DFT results

Formula & Space group & Method & Remark & Result \\
\hline
Sn$_2$GeSe$_6$ & C2/m, no. 12 & r2SCAN+D3(BJ) & doubtful: the gap is so narrow that the bands may be inverted & effective mass of electrons 0.27 m₀ \\
Ga$_2$Cd$_2$ZnGeO$_8$ & Cm, no. 8 & SevenNet-0 (machine-learned potential) & - & atomic volume 12.2 A^3/atom \\
Sc2InN3 & C2/m & PET-MAD-S 1.6 (machine-learned potential) & - & atomic volume 11.8 A^3/atom \\
Zn$_4$CdS$_4$Se & R3m, no. 160 & PET-OMAD-S (machine-learned potential) & - & Voigt–Reuss–Hill shear modulus 28.46 GPa; polycrystalline Young's modulus (Hill) 74.98 GPa; single-crystal elastic constant C11 105.5 GPa; single-crystal elastic constant C12 52.19 GPa; single-crystal elastic constant C13 41.53 GPa; single-crystal elastic constant C33 135.1 GPa \\